Calculated properties

formula & space group & case & functional & remark & result \\
\hline
Ta3W2Mo3 & Pmmm, no. 47 & ε_biax = +2% in the (001) plane, all other strains zero & MN15-L & - & density of states N(E) averaged over approximately EF ± 0.2 eV 0.517 states/eV per atom \\
Rb2AgHoF6 & P4/mcc & - & DFT-r2SCAN & doubtful: it includes the strain energy of another functional's geometry & relative energy vs. I4/m ordering 33.19 meV atom⁻¹ \\
Ti4O5 & I4/m, no. 87 & +2% axial strain in the [001] direction & GFN1-xTB (tight binding) & - & density of states N(E) averaged over approximately EF ± 0.2 eV 2.201 states/eV per atom; strain energy 0.982 meV atom⁻¹; tension-positive uniaxial stress 1.469 GPa \\
ordered Cd0.125Zn0.875O & P3m1, no. 156 & (11-20) biaxial strain, ε = +2% & mBJ & - & calculated band gap 1.65 eV \\
LiCuSO4 & I-4, no. 82 & - & DFT-HSE06 & - & calculated band gap 3.86 eV \\
ZrNb & Pmm2, no. 25 & - & HISS & - & density of states N(E) averaged over approximately EF ± 0.2 eV 1.105 states/eV per atom \\
SiCl3At & Pmn21, no. 31 & using the SiBr3At cell parameters & rev-vdW-DF2 & doubtful & harmonic mean of the directional hole effective masses 4.419 m_0 \\
CaPb2O5 & P-1 & - & SevenNet-0 (machine-learned potential) & - & frequency of the lowest Γ-point optical mode (negative values denote imaginary frequencies) 64.23 cm^-1 \\
Bi2SbS2 & C2/m & on the lattice of Bi2AsS2 & DFT-r2SCAN & - & lowest photon energy hν with α ≥ 10 μm⁻¹ 1.062 eV; reflectivity at 589 nm 44.39 %; refractive index n (λ = 589 nm) 4.659; optical constant k at λ = 589 nm 1.220; refractive index n (λ = 193 nm) 0.891; optical constant k at λ = 193 nm 2.178 \\
MoIrCo5Al & Amm2, no. 38 & (100) biaxial strain, ε = -0.5% & GAM & - & volume per atom 11.8 Å³ per atom \\
ScHfNO2 & I212121 & +2% biaxial strain in the (001) plane, other dimensions held & DFT-PBEsol & - & effective mass of electrons 0.64 m_0 \\
Si4H8N2S2 & C2/c, no. 15 & (100) biaxial strain, ε = -1% & DFT (LDA) & - & effective mass of electrons 0.97 m_0 \\